First-principles data

formula & space group & system & functional & remark & result \\
\hline
C1 Hf6 N5 & P2/m & point defect Sb$_{Hf}$ (site 2 of 4), 16.7% Sb doping & revTPSS & - & D(E) averaged from about 0.4 eV below to about 0.4 eV above E$_{F}$ 0.270 states/eV per atom \\
Au7 Cu1 & Fm$\bar{3}$m & - & optB88-vdW & - & bulk modulus B 132 GPa \\
Pd3 Rb2 Se4 & Fddd & - & PET-OMAD-S (machine-learned potential) & - & average volume per atom 26 Å³/atom \\
InTe & I4/mcm & Sb substituting for In (10-fold site), 1 in 16 & DFT (PBEsol) & doubtful & substitution energy 1.3 eV \\